crystal & symmetry & case & theory & remark & result \\
\hline
CaS2C2O6F6 & R-3 & -1.2% biaxial strain in the (0001) plane & r2SCAN+D3(BJ) & - & mean nearest-neighbor separation 1.449 angstrom; shortest bond length from F to its first coordination sphere 1.341 angstrom; longest F–neighbour distance in the first coordination sphere 1.341 angstrom; strain perpendicular to the (0001) plane 0.735 % \\
Co3Pt & Imm2 & - & MS-B86bl & - & DOS near EF (about ±0.2 eV) 0.803 states/eV per atom; average band velocity magnitude at EF 3.695 10⁵ m/s; degree of spin polarisation around EF -61.35 %; maximum spin magnetic moment on a single atom 1.897 μ_B \\
PbCaBa & P4/nmm & - & HISS & - & bulk modulus K 27 GPa \\
PtPdCu3 & Imm2 & - & MACE-MPA-0 (machine-learned potential) & - & isotropic shear modulus μ (Hill approximation) 53.38 GPa; polycrystalline Young's modulus (Hill) 144.2 GPa; Poisson's ratio (Voigt–Reuss–Hill average) 0.350; polycrystalline longitudinal elastic wave velocity vl 4.382 km s⁻¹; speed of sound (shear waves, polycrystal) 2.103 km s⁻¹; Debye temperature ΘD from the average sound velocity 295.4 K \\
Bi3S4 & R-3m & -0.8% biaxial strain in the (0001) plane & DFT (LDA) & - & atomic volume 25 Å^3/atom \\
InB3N3P & Imm2 & - & rev-vdW-DF2 & - & formation energy from the elements -0.3 eV per atom \\
InAl5Sb2As4 & P3m1 & - & WC & - & hole effective mass (harmonic mean over directions) 0.168 m_0 \\
AlGa3Zn2O8 & R-3m & - & DFT-PBEsol & without LO-TO splitting & top zone-centre optical mode 698 1/cm \\
Pt2V2Se7Te & P3m1 & no spin & DFT (LDA) & doubtful: it includes the strain energy of another functional's geometry & relative energy vs. FM start 35.57 meV per V atom \\
NaBrF6 & R-3m & - & optB88-vdW & - & elastic tensor component C44 -53.55 GPa \\
Au2HfSSe2 & C2/m & - & DFT-r2SCAN & - & atomic volume 23 Å^3/atom \\
Hf3IrPdIn3 & P-6 & - & optB88-vdW & - & DOS near EF (about ±0.2 eV) 0.413 states/eV per atom \\